[r2SCAN meta-GGA] magnesium molybdenum oxide Mg₂MoO₅ (Cmcm, No. 63), at 10 GPa: maximum first-shell bond length around magnesium = 2.181 Å, ΔV/V_0 = -6.500 %
[HSE06 hybrid DFT] magnesium boride MgB₄ (Pnma, No. 62), +3.6% (001) biaxial strain: maximum first-shell bond length around magnesium = 2.460 Å, lattice strain Δd/d_0 of the (001) planes = -2.482 %
[HSE06 hybrid DFT] MgV5O12 (C2), +1% uniaxial strain along [100]: maximum first-shell bond length around magnesium = 2.159 Å, average transverse strain = -0.313 %
[HSE06 hybrid DFT] Mg3Zn3S5Se (P1), -1.2% uniaxial strain along [100]: maximum first-shell bond length around magnesium = 2.549 Å, average transverse strain = 0.389 %
[DFT (PBEsol)] ordered Mg₀.₇₅Cd₀.₂₅F₂ (Cmmm, No. 65), -1.5% (100) biaxial strain: maximum first-shell bond length around magnesium = 2.008 Å, lattice strain Δd/d_0 of the (100) planes = 0.794 %
[r2SCAN meta-GGA] Mg-Ir-Ga compound Mg₂Ir₂Ga₃ (C2/m, No. 12), +2.4% (001) biaxial strain: maximum first-shell bond length around magnesium = 3.413 Å, lattice strain Δd/d_0 of the (001) planes = -2.365 %
[HSE06 hybrid DFT] MgCu2SiS4 (Pmn21), +0.5% biaxial strain in the (001) plane: maximum first-shell bond length around magnesium = 2.483 Å
[HSE06 hybrid DFT] magnesium chromium tantalum nitride Mg₂CrTaN₄ (P2/m, No. 10), +0.75% uniaxial strain parallel to [100]: maximum first-shell bond length around magnesium = 2.220 Å, average transverse strain = -0.127 %
[DFT (PBEsol)] MgLa2Co2 (Cmmm), +1.2% uniaxial strain along [001]: maximum first-shell bond length around magnesium = 3.034 Å, average transverse strain = -0.433 %
[r2SCAN meta-GGA] MgCd3Ga5 (Fmm2): maximum first-shell bond length around magnesium = 3.064 Å
[r2SCAN meta-GGA] Mg₃Al₂SiO₈ (Cm, No. 8), +1% (010) biaxial strain: maximum first-shell bond length around magnesium = 2.056 Å, lattice strain Δd/d_0 of the (010) planes = -0.733 %
[r2SCAN meta-GGA] BaMg₂Si₂O₇ (C2/c, No. 15), +2% uniaxial strain parallel to [100]: maximum first-shell bond length around magnesium = 2.220 Å, average transverse strain = -0.393 %
[HSE06 hybrid DFT] PbMg₂Se₂Te (Immm, No. 71): maximum first-shell bond length around magnesium = 3.058 Å
[HSE06 hybrid DFT] Mg₂AlSbN₄ (Pmn2₁, No. 31), -0.75% uniaxial strain parallel to [001]: maximum first-shell bond length around magnesium = 2.102 Å, average transverse strain = 0.175 %
[r2SCAN meta-GGA] cesium magnesium copper arsenide CsMg₂Cu₂As₃ (Pmmm, No. 47), at 0.5 GPa: maximum first-shell bond length around magnesium = 2.935 Å, ΔV/V_0 = -1.340 %
[r2SCAN meta-GGA] MgZr4N5 (Immm), +1.5% biaxial strain in the (001) plane: maximum first-shell bond length around magnesium = 2.301 Å, lattice strain Δd/d_0 of the (001) planes = -0.838 %